Relaxed structures from a DFT study of Si2Cl6 adsorbed on Si-terminated C54-TiSi2(111) precovered with 8.8 Br per nm²

They can include metastable forms and reference structures, such as a clean host or a free molecule. Learned potentials proposed many of the starting structures, and made any amorphous part.

A slab (Br12Cl6Si50Ti24), relaxed in rev-vdW-DF2 with the first 30 atoms held:
92
Lattice="11.8869 0 0 -3.2621 11.4608 0 0 0 30" pbc="T T F"
Si 0.07 2.651 6
Si 6.014 2.651 6
Si 2.945 6.471 6
Si 8.889 6.471 6
Si -0.123 10.292 6
Si 5.82 10.292 6
Si 3.042 1.896 6.934
Si 8.986 1.896 6.934
Si -0.026 5.716 6.934
Si 5.917 5.716 6.934
Si 2.849 9.536 6.934
Si 8.792 9.536 6.934
Ti 5.072 0.384 7.256
Ti 11.016 0.384 7.256
Ti 2.004 4.204 7.256
Ti 7.947 4.204 7.256
Ti -1.065 8.024 7.256
Ti 4.879 8.024 7.256
Ti -0.968 3.448 8.19
Ti 4.975 3.448 8.19
Ti 1.907 7.269 8.19
Ti 7.85 7.269 8.19
Ti -1.162 11.089 8.19
Ti 4.782 11.089 8.19
Si 1.062 1.936 8.512
Si 7.005 1.936 8.512
Si 3.937 5.757 8.512
Si 9.88 5.757 8.512
Si 0.868 9.577 8.512
Si 6.812 9.577 8.512
Si 9.917 1.227 9.438
Si 0.914 5.026 9.418
Si 6.858 5.011 9.425
Si -2.114 8.823 9.441
Si 3.796 8.862 9.418
Si 3.974 1.227 9.463
Si 2.933 3.469 9.663
Si -0.173 7.254 9.701
Si 5.76 7.289 9.663
Si 2.696 11.145 9.693
Si 8.653 11.071 9.693
Si 8.845 3.491 9.764
Si -0.025 2.649 10.501
Si 2.879 6.559 10.503
Si -0.213 10.36 10.636
Si 5.942 2.712 10.652
Si 8.877 6.436 10.771
Si 5.794 10.392 10.755
Ti 7.732 8.746 10.974
Ti 7.949 1.186 11.073
Ti 4.841 5.017 11.054
Ti 1.785 8.813 11.056
Ti -0.931 4.943 11.24
Ti 2.014 1.183 11.261
Ti 1.905 4.224 11.794
Ti 4.948 0.433 11.939
Ti 10.955 0.404 11.925
Ti -1.136 7.995 11.941
Ti 4.741 7.988 11.936
Si 3.686 10.264 11.915
Si 6.755 6.5 11.959
Si -2.236 10.28 12.034
Si 3.923 2.813 12.085
Ti 7.799 4.166 12.079
Si 1.035 6.54 12.102
Si 9.865 2.67 12.27
Si 0.324 2.548 12.947
Si 3.239 6.169 13.039
Si 6.873 9.385 13.248
Si 0.54 9.486 13.239
Si 5.847 3.101 13.322
Si 8.948 8.317 13.672
Br 6.915 0.248 13.814
Br 3.092 0.341 13.834
Br -0.842 6.066 13.803
Br 7.642 6.045 14.21
Br 8.961 3.099 14.442
Br 5.154 8.473 14.546
Br 7.102 11.377 14.452
Br 0.672 2.783 15.221
Br 3.192 5.742 15.285
Br 1.365 9.061 15.309
Br 5.508 2.969 15.589
Br -2.491 8.825 15.847
Cl 9.778 5.199 17.352
Cl 6.65 6.359 17.71
Si 8.398 5.917 18.687
Cl -0.719 8.202 19.145
Cl 8.084 9.479 19.318
Si 9.246 7.849 19.76
Cl 8.019 4.463 20.078
Cl 9.233 7.564 21.788

A slab (Br12Cl6Si50Ti24), relaxed in rev-vdW-DF2 with the first 30 atoms held:
92
Lattice="11.8869 0 0 -3.2621 11.4608 0 0 0 30" pbc="T T F"
Si 0.07 2.651 6
Si 6.014 2.651 6
Si 2.945 6.471 6
Si 8.889 6.471 6
Si -0.123 10.292 6
Si 5.82 10.292 6
Si 3.042 1.896 6.934
Si 8.986 1.896 6.934
Si -0.026 5.716 6.934
Si 5.917 5.716 6.934
Si 2.849 9.536 6.934
Si 8.792 9.536 6.934
Ti 5.072 0.384 7.256
Ti 11.016 0.384 7.256
Ti 2.004 4.204 7.256
Ti 7.947 4.204 7.256
Ti -1.065 8.024 7.256
Ti 4.879 8.024 7.256
Ti -0.968 3.448 8.19
Ti 4.975 3.448 8.19
Ti 1.907 7.269 8.19
Ti 7.85 7.269 8.19
Ti -1.162 11.089 8.19
Ti 4.782 11.089 8.19
Si 1.062 1.936 8.512
Si 7.005 1.936 8.512
Si 3.937 5.757 8.512
Si 9.88 5.757 8.512
Si 0.868 9.577 8.512
Si 6.812 9.577 8.512
Si 9.917 1.227 9.438
Si 0.914 5.026 9.418
Si 6.858 5.011 9.425
Si -2.114 8.823 9.441
Si 3.795 8.862 9.418
Si 3.974 1.227 9.463
Si 2.933 3.469 9.663
Si -0.173 7.254 9.702
Si 5.759 7.289 9.662
Si 2.696 11.146 9.693
Si 8.653 11.071 9.693
Si 8.845 3.491 9.765
Si -0.025 2.649 10.501
Si 2.878 6.559 10.502
Si -0.214 10.36 10.636
Si 5.942 2.713 10.652
Si 8.876 6.436 10.772
Si 5.794 10.392 10.755
Ti 7.731 8.747 10.974
Ti 7.948 1.186 11.074
Ti 4.841 5.018 11.053
Ti 1.785 8.813 11.056
Ti -0.932 4.943 11.24
Ti 2.014 1.183 11.261
Ti 1.905 4.224 11.794
Ti 4.947 0.433 11.939
Ti 10.955 0.404 11.925
Ti -1.137 7.995 11.942
Ti 4.741 7.989 11.935
Si 3.685 10.265 11.914
Si 6.755 6.501 11.959
Si -2.236 10.28 12.035
Si 3.924 2.814 12.085
Ti 7.799 4.166 12.079
Si 1.034 6.54 12.102
Si 9.864 2.671 12.271
Si 0.324 2.548 12.947
Si 3.238 6.17 13.037
Si 6.874 9.386 13.248
Si 0.54 9.486 13.24
Si 5.848 3.1 13.323
Si 8.947 8.318 13.673
Br 6.917 0.249 13.812
Br 3.092 0.341 13.834
Br -0.845 6.066 13.804
Br 7.636 6.045 14.209
Br 8.964 3.102 14.444
Br 5.15 8.478 14.542
Br 7.103 11.378 14.453
Br 0.673 2.783 15.22
Br 3.191 5.741 15.283
Br 1.367 9.063 15.309
Br 5.509 2.966 15.59
Br -2.491 8.823 15.848
Cl 9.525 5.238 17.417
Cl 6.396 6.425 17.651
Si 8.106 5.987 18.694
Cl -1.016 8.264 19.241
Cl 7.791 9.561 19.223
Si 8.917 7.937 19.763
Cl 7.671 4.558 20.094
Cl 8.8 7.701 21.794

A slab (Br12Cl6Si50Ti24), relaxed in rev-vdW-DF2 with the first 30 atoms held:
92
Lattice="11.8869 0 0 -3.2621 11.4608 0 0 0 30" pbc="T T F"
Si 0.07 2.651 6
Si 6.014 2.651 6
Si 2.945 6.471 6
Si 8.889 6.471 6
Si -0.123 10.292 6
Si 5.82 10.292 6
Si 3.042 1.896 6.934
Si 8.986 1.896 6.934
Si -0.026 5.716 6.934
Si 5.917 5.716 6.934
Si 2.848 9.536 6.934
Si 8.792 9.536 6.934
Ti 5.072 0.384 7.256
Ti 11.016 0.384 7.256
Ti 2.004 4.204 7.256
Ti 7.947 4.204 7.256
Ti -1.065 8.024 7.256
Ti 4.878 8.024 7.256
Ti -0.968 3.448 8.19
Ti 4.975 3.448 8.19
Ti 1.907 7.269 8.19
Ti 7.85 7.269 8.19
Ti -1.162 11.089 8.19
Ti 4.782 11.089 8.19
Si 1.062 1.936 8.512
Si 7.005 1.936 8.512
Si 3.937 5.757 8.512
Si 9.88 5.757 8.512
Si 0.868 9.577 8.512
Si 6.812 9.577 8.512
Si 3.977 1.236 9.439
Si 9.93 1.217 9.426
Si 0.931 5.037 9.403
Si 6.848 5.015 9.42
Si -2.138 8.806 9.425
Si 3.815 8.893 9.425
Si 2.906 3.487 9.721
Si 8.85 3.472 9.711
Si -0.21 7.287 9.667
Si 5.795 7.282 9.711
Si 8.647 11.094 9.662
Si 2.711 11.162 9.711
Si 2.979 6.664 10.458
Si -0.013 2.692 10.564
Si 5.949 2.695 10.647
Si 8.788 6.412 10.728
Si 5.82 10.37 10.704
Si -0.109 10.395 10.787
Ti -1.005 4.965 11.039
Ti 7.756 8.729 10.989
Ti 1.967 1.173 11.064
Ti 7.975 1.167 11.063
Ti 4.846 5.001 11.056
Ti 1.816 8.846 11.155
Ti 10.964 0.339 11.926
Si 1.013 6.576 11.882
Si 3.766 10.249 11.924
Si -2.214 10.288 11.891
Ti 5.061 0.508 11.984
Ti 1.772 4.143 12.013
Ti 7.876 4.131 11.97
Ti -1.269 7.846 11.978
Ti 4.745 7.937 11.979
Si 3.898 2.75 12.085
Si 6.744 6.388 12.141
Si 9.986 2.659 12.221
Si 3.19 6.16 12.909
Si 0.459 2.215 13.107
Si 5.833 3.337 13.235
Si 6.976 9.051 13.305
Si 8.531 7.151 13.445
Br 7.31 0.421 13.647
Br -0.58 5.772 13.627
Si 1.116 9.404 13.561
Br 8.971 3.477 14.322
Br -1.267 9.221 14.29
Br 4.093 0.191 14.438
Br 7.286 11.058 14.467
Br 2.567 4.679 14.646
Br 5.188 8.285 14.59
Br 0.696 1.982 15.407
Br 5.677 3.412 15.529
Br 1.867 8.438 15.492
Br 8.444 6.836 15.736
Cl 0.1 5.433 17.235
Cl -1.182 8.871 18.13
Cl 9.058 4.124 18.192
Si -1.249 5.291 18.771
Si -1.967 7.461 19.395
Cl 7.874 7.569 19.36
Cl -0.33 4.399 20.37
Cl -1.317 7.864 21.295

A slab (Br12Si48Ti24), relaxed in rev-vdW-DF2 with the first 30 atoms held:
84
Lattice="11.8869 0 0 -3.2621 11.4608 0 0 0 30" pbc="T T F"
Si 0.07 2.651 6
Si 6.014 2.651 6
Si 2.945 6.471 6
Si 8.889 6.471 6
Si -0.123 10.292 6
Si 5.82 10.292 6
Si 3.042 1.896 6.934
Si 8.986 1.896 6.934
Si -0.026 5.716 6.934
Si 5.917 5.716 6.934
Si 2.849 9.536 6.934
Si 8.792 9.536 6.934
Ti 5.072 0.384 7.256
Ti 11.016 0.384 7.256
Ti 2.004 4.204 7.256
Ti 7.947 4.204 7.256
Ti -1.065 8.024 7.256
Ti 4.879 8.024 7.256
Ti -0.968 3.448 8.19
Ti 4.975 3.448 8.19
Ti 1.907 7.269 8.19
Ti 7.85 7.269 8.19
Ti -1.162 11.089 8.19
Ti 4.782 11.089 8.19
Si 1.062 1.936 8.512
Si 7.005 1.936 8.512
Si 3.937 5.757 8.512
Si 9.88 5.757 8.512
Si 0.868 9.577 8.512
Si 6.812 9.577 8.512
Si 9.916 1.228 9.438
Si 0.914 5.026 9.418
Si 6.859 5.011 9.426
Si -2.113 8.822 9.442
Si 3.796 8.862 9.417
Si 3.973 1.227 9.463
Si 2.932 3.468 9.662
Si -0.175 7.254 9.704
Si 5.76 7.287 9.662
Si 2.695 11.146 9.69
Si 8.653 11.071 9.695
Si 8.846 3.492 9.768
Si -0.027 2.646 10.498
Si 2.88 6.559 10.501
Si -0.216 10.358 10.638
Si 5.944 2.714 10.651
Si 8.88 6.438 10.778
Si 5.793 10.391 10.752
Ti 7.728 8.745 10.964
Ti 7.947 1.185 11.076
Ti 4.842 5.018 11.054
Ti 1.784 8.811 11.054
Ti -0.931 4.94 11.239
Ti 2.012 1.18 11.259
Ti 1.906 4.225 11.796
Ti 4.948 0.433 11.937
Ti 10.952 0.399 11.93
Ti 4.748 7.991 11.932
Si 3.683 10.262 11.905
Si 6.759 6.503 11.962
Ti -1.138 7.994 11.951
Si -2.242 10.274 12.04
Si 3.922 2.812 12.079
Ti 7.798 4.167 12.086
Si 1.035 6.54 12.097
Si 9.862 2.669 12.276
Si 0.324 2.542 12.937
Si 3.241 6.178 13.034
Si 0.546 9.487 13.238
Si 5.845 3.094 13.319
Si 6.918 9.387 13.262
Si 8.975 8.324 13.715
Br 3.093 0.339 13.83
Br 6.936 0.257 13.797
Br -0.836 6.052 13.799
Br 7.632 6.037 14.219
Br 8.972 3.103 14.457
Br 5.163 8.496 14.53
Br 7.129 11.386 14.465
Br 0.702 2.801 15.2
Br 3.206 5.752 15.277
Br 1.385 9.072 15.302
Br 5.489 2.946 15.583
Br -2.483 8.745 15.913
